Computed values

Calculations on an Ir$_\text{Zn}$ center in MgZnSe$_{2}$ (#115) (ordered alloy) with hybrid DFT (HSE06) yield a distance from the Ir atom to its nearest neighbour, Se (charge -1) of 2.44 Å and a displacement of the Ir atom from the lattice site (charge -1) of 0.50 Å.